DFT (r2SCAN) run on monoclinic Pt4Ag2SeS5 [Cm, no. 8] finished: transverse speed of sound in a polycrystal = 1.613 km/s, elastic Debye temperature = 201.9 K
SevenNet-0 (machine-learned potential) run on cubic Mn4Rh8AlSi3 [Pm-3m, no. 221] finished: transverse speed of sound in a polycrystal = 1.872 km/s, elastic Debye temperature = 265.6 K